At the rMS-RPBEl level, rhombohedral In2S2Se (space group R-3m) (remark: doubtful: it includes the strain energy of another functional's geometry) shows a formation energy of -0.41 eV per atom. According to DFT (PBEsol), cubic Ba2OsCoO6 (space group Fm-3m) (remark: not the ground state) has an incompressibility of 153 GPa.